Simulation summary

Within r²SCAN, an O atom (bonded to 1 Ga and 2 Zn; 2.88 Å from the defect) at an O vacancy holding two H (charge +2; as one H on metal and a hydroxyl; the missing O was bonded to 2 In and 1 Ga; nearest metals Ga at 1.7 Å, In at 2.0 Å, In at 2.4 Å, Ga at 3.3 Å and Zn at 3.8 Å) in low-density amorphous InGaZnO4 (4.75 g/cm³) (remark: such values missed their lab check; a learned potential made the glass) is found to have a nuclear quadrupole coupling constant C_Q of ¹⁷O of 4.34 MHz and an EFG asymmetry parameter η of 0.81.